Computed values

With MACE-MPA-0 (machine-learned potential), we obtain for Cs2Se in P63/mmc a mean atomic volume of 43.8 A^3/atom.